Simulation summary

When Ag1 Cu1 N2 O2 Sn2 (Pm, No. 6) is calculated with PBEsol, the formation enthalpy is -0.30 eV per atom. We ran LAK on Al3 In3 N1 P5 (P3m1, No. 156) (remark: doubtful: it includes the strain energy of another functional's geometry) and found that its formation enthalpy is -0.48 eV per atom. We ran revTPSS on HfTiCN (P-6m2) (remark: doubtful: it includes the strain energy of another functional's geometry) and found that its formation enthalpy is -1.27 eV per atom. Experimentally, ZnSiAs2 (I-42d) has a formation enthalpy of -92.9 kJ/mol. We ran r2SCAN+D3(BJ)-ATM on chalcopyrite ZnSiAs2 and found that its formation enthalpy is -0.27 eV per atom. When Cu1 Rh1 (Amm2, No. 38) is calculated with r2SCAN+rVV10, the formation enthalpy is 0.09 eV per atom. We ran PBEsol on Br6 Cd1 K2 Sn1 (R3, No. 146) and found that its formation enthalpy is -1.31 eV per atom. When K1 Na1 S1 (P63/mmc, No. 194) is calculated with LDA (remark: doubtful: it relaxed to a cell whose proportions differ from the given one's by over 8%), the formation enthalpy is -1.28 eV per atom. We ran PBEsol on NaRbZnS2 (P3m1) and found that its formation enthalpy is -0.85 eV per atom. We ran PET-OMat-S (machine-learned potential) on Cu1 Ga2 Pd2 Y1 (P-3m1, No. 164) and found that its formation enthalpy is -0.64 eV per atom. When Pt3 S1 Se4 Te1 (Cm, No. 8) is calculated with HSE06+D3(BJ) (remark: doubtful: it includes the strain energy of another functional's geometry), the formation enthalpy is -0.44 eV per atom. We ran PBEsol+D3(BJ) on Cd1 Hg1 S4 Zn2 (P-42m, No. 111) and found that its formation enthalpy is -0.66 eV per atom. We ran HSE06 on Ag2GeSe2Te (Imm2) and found that its formation enthalpy is -0.24 eV per atom. We ran r2SCAN on Cu2 Sc3 Zr1 (P4/mmm, No. 123) and found that its formation enthalpy is -0.19 eV per atom. When Ru1 Y4 Zn3 (P4/mmm, No. 123) is calculated with r2SCAN, the formation enthalpy is -0.41 eV per atom. We ran r2SCAN+rVV10 on Ge3 S2 Se3 Sn2 (R3m, No. 160) and found that its formation enthalpy is -0.30 eV per atom. When BaSr2MgAg2 (I4mm) is calculated with r2SCAN+SOC, the formation enthalpy is -0.16 eV per atom.